Task: estimate the AM05 result for Rb2KZrOF5 (I4mm).
Answer: computed band gap 4.74 eV

Q: What does r²SCAN+rVV10 give for Ba2GaO3Cl (P4/nmm)?
A: The volume is 17.4 Å³ per atom.

Q: What does PET-OMat-S (machine-learned potential) give for YMgRh2Ge2 (P-3m1)?
A: The volume is 17.7 Å³ per atom.

Task: estimate the HSE12 result for RhRu (Pm-3m) (remark: doubtful).
Answer: volume 15.3 Å³ per atom